Calculated properties

Compound	System	Method	Remark	Mean Br-Sr ICOHP for added Br bonded to 2 Sr [eV]	Mean Br-Sr bond order (ICOBI) for added Br bonded to 2 Sr
hydroxylated tetragonal SrTiO3(001) surface with SrO termination in reconstructed form, carrying OH that bridge two Sr and lattice OH, after 1.7 OH per nm² were exchanged for Br	surface area of 1.21 nm² per cell	r2SCAN+rVV10	from a provisional projection	-0.96	0.16